DFT results

[r²SCAN] Re3RuO (rhenium ruthenium oxide) [P-3m1, no. 164]: formation energy per atom = -0.51 eV per atom